{"formula": "YPd9Sn2", "sg": "P4/mmm", "xc": "r2SCAN", "unscreened Drude plasma energy [eV]": 2.92, "unscreened plasma energy (minimum over polarisation directions) [eV]": 2.55, "localized surface plasmon resonance quality factor −ε1/ε2 at 633 nm": 0.14, "solar absorptance αs (opaque) [%]": 40, "visible transmittance T_vis at a film thickness of 10 nm [%]": 17, "energy width ΔE of the hyperbolic window [eV]": 0.00}
{"formula": "Sc5Ni6Al", "sg": "Immm", "xc": "r2SCAN", "unscreened Drude plasma energy [eV]": 4.71, "unscreened plasma energy (minimum over polarisation directions) [eV]": 4.15, "lowest plasmon energy [eV]": 13.65, "localized surface plasmon resonance quality factor −ε1/ε2 at 633 nm": 0.10, "solar absorptance αs (opaque) [%]": 40, "visible transmittance T_vis at a film thickness of 10 nm [%]": 46}
{"formula": "LaIn", "sg": "Cmcm", "xc": "r2SCAN", "unscreened Drude plasma energy [eV]": 1.96, "unscreened plasma energy (minimum over polarisation directions) [eV]": 1.75, "lowest plasmon energy [eV]": 11.30, "solar absorptance αs (opaque) [%]": 50, "visible transmittance T_vis at a film thickness of 10 nm [%]": 27, "energy width ΔE of the hyperbolic window [eV]": 0.00}
{"formula": "RhPt6Ge", "sg": "Fmmm", "xc": "r2SCAN", "unscreened Drude plasma energy [eV]": 4.22, "unscreened plasma energy (minimum over polarisation directions) [eV]": 3.53, "localized surface plasmon resonance quality factor −ε1/ε2 at 633 nm": 0.70, "solar absorptance αs (opaque) [%]": 27, "visible transmittance T_vis at a film thickness of 10 nm [%]": 17, "energy width ΔE of the hyperbolic window [eV]": 0.00}